At the r2SCAN meta-GGA level, substitutional Si on the Al site at the RuAl(110)/Ti(0001) coincidence interface (most stable site, one solute atom per 1.26 nm², matched at 10:18 surface cells, rotated by 5.3°, Ti strained by -2.2% and -4.2%) (remark: an idealized interface, with no sites tried inside the Ti; a lower structure may exist; a lower, rearranged form isn't counted) shows a shortest Si-Ru distance from the solute of 2.39 Å, a shortest Si-Ti distance from the solute of 2.69 Å, a shortest Si-Al distance from the solute of 2.87 Å and a Voronoi volume of the Si solute of 13.0 Å³.